{"formula": "Ce-doped Pbcn Hf₀.₅Zr₀.₅O₂ (6.25 cat.% Ce)", "case": "coherent with the (001) plane of the polar phase at -2% biaxial strain, in its own most stable orientation, one SQS supercell (Hf₁₅Zr₁₅Ce₂O₆₄)", "xc": "r2SCAN+rVV10", "mean Bader charge of Ce [e]": 2.43, "mean Bader charge of Hf [e]": 2.73, "mean Bader charge of Zr [e]": 2.70, "mean Bader charge of O [e]": -1.35}